First-principles data

compound; space group; theory; absolute value of the nuclear quadrupole coupling constant of nitrogen [MHz]; highest N NQR frequency [MHz]; principal EFG component Vzz at the Se site [×10²¹ V/m²]; EFG asymmetry (Se)
tetragonal La5Sb2NSe; P4/mmm; r²SCAN+rVV10; 2.99; 2.24; -12.7; 0.00